DFT results

When C2 Sc1 (space group P6/mmm) is calculated with DFT (PBEsol), the formation energy is 0.29 eV/atom.
When NdCr4P4 (space group P42/nmc) is calculated with DFT (PBE), the formation energy is -0.49 eV/atom.
When In1 Li2 Pb1 (space group I4/mmm) is calculated with DFT (PBE), the formation energy is -0.27 eV/atom.
When Nb3MoS4Se4 (space group Pm) is calculated with r²SCAN+rVV10 (remark: doubtful: it includes the strain energy of another functional's geometry), the formation energy is -1.03 eV/atom.
We ran DFT (PBEsol) on Ga2 La1 O6 Y1 (space group R32) and found that its formation energy is -2.79 eV/atom.
When ScB3N4 (space group Pmm2) is calculated with DFT (LDA) (remark: doubtful: it includes the strain energy of another functional's geometry), the formation energy is -0.77 eV/atom.
We ran DFT (PBEsol) on Au2ZnSnSe4 (space group Ama2) and found that its formation energy is -0.17 eV/atom.
We ran DFT (r2SCAN) on W2ReO9 (space group Cmmm) (remark: doubtful: it includes the strain energy of another functional's geometry) and found that its formation energy is -2.05 eV/atom.
When Ge1 O8 Ti2 Zr1 (space group P4̄m2) is calculated with DFT (PBE) (remark: doubtful: it includes the strain energy of another functional's geometry), the formation energy is -2.56 eV/atom.
We ran DFT (r2SCAN) on Mo1 N2 V1 (space group P3̄m1) and found that its formation energy is -0.91 eV/atom.
When lithium hydrogen sulfide (LiHS) (space group Pcca) is calculated with DFT (r2SCAN), the formation energy is -0.89 eV/atom. In the lab, LiHS (phase not stated) shows a formation enthalpy of -60.1 kcal/mol (298 K).
We ran DFT (PBEsol) on Ba2TiSnO6 (space group P4/mmm) and found that its formation energy is -2.80 eV/atom.
When ordered NbWS₀.₅Se₃.₅ (space group P3m1) is calculated with DFT (LDA), the formation energy is -0.76 eV/atom.
When ordered In₀.₈₇₅Ga₀.₁₂₅Te₀.₁₂₅Se₀.₈₇₅ (space group P3m1) is calculated with r²SCAN+rVV10 (remark: doubtful: it includes the strain energy of another functional's geometry), the formation energy is -0.60 eV/atom.
We ran DFT (PBEsol) on Zn3P2 (space group Pn-3m) and found that its formation energy is 0.16 eV/atom. As measured, Zn3P2 (P42/nmc) has a formation enthalpy of -159 kJ/mol, or -0.3296 eV/atom (298 K, relative to white phosphorus).
We ran DFT (PBE) on ordered Rb₀.₅K₀.₅CdF₃ (space group Fm3̄m) and found that its formation energy is -2.43 eV/atom.